Computed values

1. initially bare rutile SnO2(110), after adsorbing 1.6 HCl per nm², 1.29 nm² cell: r2SCAN+rVV10 (remark: from a provisional projection; sensitive to the slab's thickness) ⟨ICOHP⟩ of intact Sn–O back bonds, before modification, surface Sn sites taking up 1 added Cl -5.00 eV, ⟨ICOHP⟩ of intact Sn–O backbonds, after modification, surface Sn with 1 added Cl -4.40 eV
2. a rearranged form of amorphous InGaZnO4 with OH, after adsorbing 5.2 HF per nm², 1.16 nm² cell: r2SCAN+rVV10 (remark: a rebuilt layer, which a real surface needn't reach; from a provisional projection; one patch of a glass that a learned potential made) ⟨ICOHP⟩ of intact Zn–O back bonds, before modification, surface Zn sites taking up 2 added F -1.70 eV, ⟨ICOHP⟩ of intact Zn–O backbonds, after modification, surface Zn with 2 added F -1.60 eV